Computed values

| Crystal | Symmetry | Theory | Remark | Alloy formation enthalpy from the Pm parent compounds SnSi5Ge6 and SnSi5C6 [meV per atom] |
|---|---|---|---|---|
| C3 Ge3 Si5 Sn1 | Pm, no. 6 | DFT (PBEsol) | doubtful: the cell and its end members may not have kept one structure | 259.7 |